SnSb2I2 (No. 164) / r²SCAN+rVV10 / volume: 38 Å³ per atom
cobalt titanium oxide (CoTi3O7) (No. 2) / r2SCAN / volume: 10 Å³ per atom
Fe6GaAl (Cmmm) / r2SCAN / volume: 12 Å³ per atom
TbNiIn (P-62m) / r2SCAN / volume: 20 Å³ per atom
(AsH3)(As4S4) (No. 1) / r²SCAN+rVV10 / volume: 24 Å³ per atom
aluminum vanadate (No. 148) / r²SCAN+rVV10 / volume: 12 Å³ per atom
rubidium palladium sulfide (Rb2PdS) (No. 63) / HSE06 / volume: 28 Å³ per atom
Ca4Cd2As2Se3 (P-3m1) / r²SCAN+rVV10 / volume: 25 Å³ per atom